monoclinic GaNi₆Y₂ (space group #12) | DFT-r2SCAN | permittivity at 633 nm (ε1): -4.1 | permittivity at 633 nm (ε2): 18
tetragonal Ga₂Cu₉Ge (space group #123) | DFT-r2SCAN | permittivity at 633 nm (ε1): -18 | permittivity at 633 nm (ε2): 11
hexagonal PbZnCa (space group #186) | DFT-r2SCAN | permittivity at 633 nm (ε1): 32 | permittivity at 633 nm (ε2): 42
orthorhombic SnAlBa (space group #62) | DFT-r2SCAN | permittivity at 633 nm (ε1): 8.1 | permittivity at 633 nm (ε2): 14
orthorhombic Am₃Si₄ (space group #71) | DFT-r2SCAN | permittivity at 633 nm (ε1): 5.5 | permittivity at 633 nm (ε2): 15
WPd6Pt2 (space group C2/m) | DFT-r2SCAN | permittivity at 633 nm (ε1): -13 | permittivity at 633 nm (ε2): 38
monoclinic Ga₂ZnAg₄Mg₂ (space group #12) | DFT-r2SCAN | permittivity at 633 nm (ε1): -23 | permittivity at 633 nm (ε2): 17
orthorhombic In₆AuPd₅ (space group #65) | DFT-r2SCAN | permittivity at 633 nm (ε1): -6.3 | permittivity at 633 nm (ε2): 12
orthorhombic Zn₂Au₃Pd₇ (space group #69) | DFT-r2SCAN | permittivity at 633 nm (ε1): -7.7 | permittivity at 633 nm (ε2): 17
CaZrZn2 (space group P4/mmm) | DFT-r2SCAN | permittivity at 633 nm (ε1): 2.6 | permittivity at 633 nm (ε2): 22
tetragonal NiNb₄Si (space group #124) | DFT-r2SCAN | permittivity at 633 nm (ε1): 1.2 | permittivity at 633 nm (ε2): 29
Ti2Pd8Au (space group C2/m) | DFT-r2SCAN | permittivity at 633 nm (ε1): -0.92 | permittivity at 633 nm (ε2): 31
orthorhombic Zr₅Si₂Te₂ (space group #64) | DFT-r2SCAN | permittivity at 633 nm (ε1): -0.16 | permittivity at 633 nm (ε2): 17
tetragonal InRu₅Y₂B₂ (space group #127) | DFT-r2SCAN | permittivity at 633 nm (ε1): -2.1 | permittivity at 633 nm (ε2): 13
tetragonal GaAuMg₂Sr (space group #107) | DFT-r2SCAN | permittivity at 633 nm (ε1): -13 | permittivity at 633 nm (ε2): 17
YRhPt2Si2 (space group P-3m1) | DFT-r2SCAN | permittivity at 633 nm (ε1): -6.2 | permittivity at 633 nm (ε2): 17
Ca2SbSe (space group C2/m) | r²SCAN+rVV10 | permittivity at 633 nm (ε1): 1.9 | permittivity at 633 nm (ε2): 1.8
tetragonal Pd₂NdGe₂ (space group #139) | DFT-r2SCAN | permittivity at 633 nm (ε1): -2.9 | permittivity at 633 nm (ε2): 8.3
SnBi2 (space group C2/m) | r²SCAN+rVV10 | permittivity at 633 nm (ε1): -36 | permittivity at 633 nm (ε2): 6.1
cubic Al₂RuNi (space group #225) | DFT-r2SCAN | permittivity at 633 nm (ε1): -0.25 | permittivity at 633 nm (ε2): 15
orthorhombic AuScY (space group #62) | DFT-r2SCAN | permittivity at 633 nm (ε1): -1.8 | permittivity at 633 nm (ε2): 15
tetragonal Al₃Ga₄AuSr₂ (space group #115) | DFT-r2SCAN | permittivity at 633 nm (ε1): 2.5 | permittivity at 633 nm (ε2): 21
orthorhombic NiCa₂Si₃ (space group #69) | DFT-r2SCAN | permittivity at 633 nm (ε1): 3.3 | permittivity at 633 nm (ε2): 12
tetragonal Mg₃Ca₂Ba (space group #123) | DFT-r2SCAN | permittivity at 633 nm (ε1): -6.5 | permittivity at 633 nm (ε2): 12
tetragonal MgDy₂Si₂ (space group #127) | DFT-r2SCAN | permittivity at 633 nm (ε1): 11 | permittivity at 633 nm (ε2): 17
YNiGe3 (space group Cmmm) | DFT-r2SCAN | permittivity at 633 nm (ε1): 1.8 | permittivity at 633 nm (ε2): 22
orthorhombic Au₄Ag₄Sr₃ (space group #71) | DFT-r2SCAN | permittivity at 633 nm (ε1): -7.1 | permittivity at 633 nm (ε2): 9.3
hexagonal In₃AgLa₃Ge₂ (space group #189) | DFT-r2SCAN | permittivity at 633 nm (ε1): 0.75 | permittivity at 633 nm (ε2): 24
tetragonal IrRuSrAs₂ (space group #119) | DFT-r2SCAN | permittivity at 633 nm (ε1): 5.3 | permittivity at 633 nm (ε2): 16
Hf4CN (space group I41md) | DFT-r2SCAN | permittivity at 633 nm (ε1): 2.6 | permittivity at 633 nm (ε2): 14
tetragonal ZnRhRuTi (space group #99) | DFT-r2SCAN | permittivity at 633 nm (ε1): 9.5 | permittivity at 633 nm (ε2): 27
CaPd4P2 (space group P42/mnm) | DFT-r2SCAN | permittivity at 633 nm (ε1): -6.3 | permittivity at 633 nm (ε2): 14